hydroxylated monoclinic HfO2(-111) slab carrying 2.3 terminal OH groups, 2.3 bridging OH groups and 2.3 H2O molecules per square nanometer of surface, N atom (bonded to 2 C, and to Hf of the surface) of intact adsorbed pyridine, at a coverage of 0.76/nm²
functional: HSE06 ΔSCF on r2SCAN+rVV10 geometries
remark: not checked against measurements
N 1s XPS binding-energy shift relative to N bonded to 2 C in gas-phase py: 0.37 eV

C (#227), defect pair of Sn at a substitutional site and B at a substitutional site, charge +1, C3v symmetry, atom: the defect's B, with 3 C and 1 Sn as neighbours
functional: DFT (r2SCAN)
Einstein frequency along the stiffest axis (all other atoms fixed): 1003 cm⁻¹
second-highest vibrational wavenumber from the single-atom partial Hessian (all other atoms frozen): 986 cm⁻¹
Einstein wavenumber along the softest principal axis (all other atoms fixed): 898 cm⁻¹

(0001)-cut slab of B4 (wurtzite, P63mc) GaN with 7 cationic layers and vacuum on both sides, 2×2 cell, 3 pairs of OH⁻ (+ face) and H⁺ (− face), 1 Ga → Sc per 35 Å² cell, dopants in the outermost cation plane at the + face
functional: LDA on r2SCAN+rVV10 geometries
remark: not checked against measurements
solution energy (taking up rock-salt ScN and giving off wurtzite GaN): -0.671 eV per Sc

gaseous SiMe3(nBu), name: butyltrimethylsilane
functional: CCSD(T)//ωB97X-D3(BJ)
remark: not checked against measurements
first vertical ionization energy: 9.84 eV
adiabatic IP: 8.83 eV

single In atom adsorbed at the B step edge (triangular microfacet) of Ir(111)
functional: DFT (PBEsol)
E(step foot) − E(terrace): -0.866 eV

hydroxylated (-111) surface of monoclinic ZrO2 with 4.5 bridging OH groups per nm², O atom (bonded to C and Si, and to Zr of the surface; one of 3 alike) of intact adsorbed Si(OEt)4, at a coverage of 0.75/nm²
functional: PBEsol ΔSCF on r2SCAN+rVV10 geometries
remark: its lab check passed, but had no case like this; a bond of the surface opens
EB(O 1s) (adsorbate-free surface E_vac = 0, calibrated to one experimental line): 537.21 eV
O 1s BE shift from the substrate signal: 2.38 eV

C/O co-substituted wurtzite-type Al0.67Sc0.33N with anion fractions x_C = 4.17% and x_O = 4.17%, zero external stress, single Al32Sc16C2N44O2 SQS cell, concerted ferroelectric switching via layered hexagonal geometry
functional: r2SCAN+rVV10
mean anion displacement relative to the cations: 0.989 Å
path-averaged effective charge of an anion: -3.02 e

amorphous In-Ga-Zn oxide (In:Ga:Zn = 1:3:2), O atom (bonded to 1 In, 1 Ga and 2 Zn; 3.74 Å from the defect) at interstitial H (charge +1; as a hydroxyl; nearest metals Ga at 2.5 Å, Ga at 2.5 Å, Ga at 3.3 Å, Zn at 3.4 Å and Ga at 3.5 Å)
functional: DFT (r2SCAN)
remark: such values missed their lab check; a learned potential made the glass; the sign means little, as η is near 1
¹⁷O quadrupolar coupling constant C_Q: -2.00 MHz
asymmetry parameter η of the electric field gradient tensor: 0.92